DFT results

Q: What does TPSS give for cubic MnZrF$_{6}$ (Fm-3m)?
A: The maximum spin magnetic moment on a single atom is 4.629 Bohr magnetons.

Task: estimate the MS-PBEl result for Hf$_{4}$P (Pm-3m).
Answer: cell volume per atom 22.4 Å3/atom

In the lab, Cs2ZrBr6 (Fm-3m) shows a formation enthalpy of -1665 kJ/mol (298 K).
Q: What does TM give for vacancy-ordered double perovskite Cs2ZrBr6 (Fm-3m)?
A: The formation enthalpy is -1.93 eV/atom.

Task: estimate the HSE06 hybrid DFT result for CuZnGaSe$_{3}$ (Cm).
Answer: calculated band gap 1.17 eV